* otherwise adsorbate-free Ge(001)-(2×1), reaction SiH2Cl* → SiHCl* + H* (decomposition of an adsorbed fragment; the group's H moves to a surface Ge atom that is bonded to its site, and its Si atom bonds to a surface Ge atom that is bonded to its site) at neighbouring atoms of two dimers in one row (Ge-SiH2Cl and Ge-Cl), 2.56 nm² supercell: transition-state theory on rev-vdW-DF2//r2SCAN+rVV10 (remark: r2SCAN+rVV10 missed its lab check on barriers; a state with two lone dangling bonds may have a lower, spin-polarized form) log10[k(300 °C)/s⁻¹], starting from the first state of the path 6.4, log10[k(400 °C)/s⁻¹], starting from the first state of the path 7.3, log10[k(500 °C)/s⁻¹], starting from the first state of the path 8.0
* Si(001)-(2×1) with SB steps having rebonded edges and H passivation away from the reaction site, reaction SiH3* + H* → SiH2* + H2(g) (elimination from an adsorbed fragment; the group's H leaves with the other site's H) at two neighbouring rebonded atoms at a step's foot (Si-SiH3 and Si-H), 4.73 nm² supercell: transition-state theory on rev-vdW-DF2//r2SCAN+rVV10 (remark: not checked against measurements) log10(k/s⁻¹) at 400 °C -8.2, log10(k/s⁻¹) at 600 °C -3.4, log10(k/s⁻¹) at 800 °C -0.4, log10(k/s⁻¹) at 1000 °C 1.7
* clean (10-10) surface of GaN, reaction AlCl3(g) → AlCl2* + Cl* (dissociative adsorption; AlCl2 goes to the Ga atom and Cl to the N atom) at two bonded surface atoms (bare Ga and bare N), 1.32 nm² supercell: transition-state theory on HSE06-D3(BJ)//r2SCAN+rVV10 (remark: r2SCAN+rVV10 missed its lab check on barriers) log10 k (s⁻¹) for barrier crossing from the adsorbed state, 700 °C -8.8, log10 k (s⁻¹) for barrier crossing from the adsorbed state, 900 °C -5.0, log10 k (s⁻¹) for barrier crossing from the adsorbed state, 1100 °C -2.3
* α-cristobalite SiO2(101) with 4.9 single silanols per nm², etch step (*O)Si(OH)3 + H2O(g) + NH3(g) → *OH + NH3(g) + Si(OH)4(g) (H2O breaking the last Si-O back bond, with NH3 as the proton's relay; once the site has reacted with 2 H2O), 1.63 nm² cell: transition-state theory on rev-vdW-DF2//r2SCAN+rVV10 (remark: r2SCAN+rVV10 missed its lab check on barriers; the products lie above the transition state) log₁₀ of the surface reaction rate constant k (s⁻¹) from the adsorbed state at 25 °C -5.9, log₁₀ of the surface reaction rate constant k (s⁻¹) from the adsorbed state at 250 °C 1.7, log₁₀ of the surface reaction rate constant k (s⁻¹) from the adsorbed state at 600 °C 5.7
* otherwise clean Si0.5Ge0.5(001)-2×1, strained to the lattice of Si (−2.0%), reaction BH* → B* + H* (decomposition of an adsorbed fragment; the group's H moves to a surface Ge atom that is bonded to its site) bridging neighbouring atoms of two dimers in one row (Si and Si), 2.36 nm² cell: transition-state theory on r2SCAN+rVV10 (remark: this method missed its lab check on barriers; one random arrangement of the alloy; the reference surface relaxed to a lower form; the surface rearranged as it relaxed) log10(k/s⁻¹) at 400 °C -1.2, log10(k/s⁻¹) at 600 °C 2.2, log10(k/s⁻¹) at 800 °C 4.3, log10(k/s⁻¹) at 1000 °C 5.8
* 2×1-reconstructed clean Ge(001), reaction B (second layer) + Ge (top layer) → B (top layer) + Ge (second layer) (direct exchange between the top two layers; the two bonded atoms swap places directly, with no adatom or vacancy to help), 2.56 nm² supercell: transition-state theory on RPBE//r2SCAN+rVV10 (remark: not checked against measurements; a bare dimer is flat rather than buckled in some state) log10(k/s⁻¹) at 300 °C -2.5, log10(k/s⁻¹) at 400 °C -0.1, log10(k/s⁻¹) at 500 °C 1.7
* GaAs(110) surface with every top-layer Ga capped by one OH and every top-layer As capped by one H, reaction O-H* + HfCl4 → O-HfCl3* + HCl (first ligand exchange), 1.35 nm² supercell: transition-state theory on ωB97M-V//r2SCAN+rVV10 (remark: r2SCAN+rVV10 missed its lab check on barriers; the products lie above the transition state) log10 k (s⁻¹) for barrier crossing from the adsorbed state, 100 °C 5.0, log10 k (s⁻¹) for barrier crossing from the adsorbed state, 200 °C 6.7, log10 k (s⁻¹) for barrier crossing from the adsorbed state, 300 °C 7.8, log10 k (s⁻¹) for barrier crossing from the adsorbed state, 400 °C 8.5
* β-Si3N4(0001) with 6.0 NH2 and 6.0 NH per nm², etch step (*N)2(*NH)Si(SH) + HF(g) + H2O(g) → (*N)2(*NH)SiF + H2O(g) + H2S(g) (HF replacing SH, with H2O as the proton's relay), 1.50 nm² cell: transition-state theory on HSE06-D3(BJ)//r2SCAN+rVV10 with a CCSD(T) cluster correction (remark: r2SCAN+rVV10 missed its lab check on barriers; a barrierless path may exist; a higher saddle may lie on the way; a lower adsorbed state, with the proton already passed, may exist) log₁₀ of the surface reaction rate constant k (s⁻¹) from the adsorbed state at 25 °C -17.8, log₁₀ of the surface reaction rate constant k (s⁻¹) from the adsorbed state at 250 °C -4.8, log₁₀ of the surface reaction rate constant k (s⁻¹) from the adsorbed state at 600 °C 2.1
* 4H-polytype SiC, (000-1) surface with bilayer steps, remaining dangling bonds terminated by H, reaction CH3* + H* → CH2* + H2(g) (elimination from an adsorbed fragment; the group's H leaves with the other site's H, and its C atom bonds to that site) at two neighbouring atoms of a step's edge (Si-CH3 and Si-H), 2.62 nm² supercell: transition-state theory on HSE06-D3(BJ)//r2SCAN+rVV10 (remark: not checked against measurements) log10(k/s⁻¹) at 1100 °C -0.4, log10(k/s⁻¹) at 1350 °C 1.8, log10(k/s⁻¹) at 1600 °C 3.5
* AlN(10-10) surface with every top-layer Al capped by one NH2 and every top-layer N capped by one H, reaction N-AlCl2* + N2H4 → N-AlCl(NHNH2)* + HCl (co-reactant's ligand exchange; following N-H* + AlCl3 → N-AlCl2* + HCl; the grafted Al is bonded to one N and two NH2 of the surface), 0.93 nm² supercell: transition-state theory on HSE06-D3(BJ)//r2SCAN+rVV10 (remark: r2SCAN+rVV10 missed its lab check on barriers; a higher saddle may lie on the way; the products lie above the transition state) log10 k (s⁻¹) for barrier crossing from the adsorbed state, 300 °C 3.1, log10 k (s⁻¹) for barrier crossing from the adsorbed state, 400 °C 4.3
* clean Si(001)-2×1, with its top layer of Ge, reaction Sb (adatom) + Ge (top layer) → Sb (top layer) + Ge (adatom) (an adatom's exchange into the top layer), 2.36 nm² cell: transition-state theory on rev-vdW-DF2//r2SCAN+rVV10 (remark: not checked against measurements) log10(k/s⁻¹) at 400 °C 7.8, log10(k/s⁻¹) at 600 °C 9.0, log10(k/s⁻¹) at 800 °C 9.7, log10(k/s⁻¹) at 1000 °C 10.2
* otherwise adsorbate-free Si(001)-(2×1), reaction H* + H* → H2(g) (recombinative desorption) at neighbouring atoms of two dimers in one row (Si-H and Sn-H), 2.36 nm² supercell: transition-state theory on RPBE//r2SCAN+rVV10 (remark: r2SCAN+rVV10 missed its lab check on barriers; a state with two lone dangling bonds may have a lower, spin-polarized form) log10(k/s⁻¹) at 400 °C 4.8, log10(k/s⁻¹) at 600 °C 6.8, log10(k/s⁻¹) at 800 °C 8.0, log10(k/s⁻¹) at 1000 °C 8.8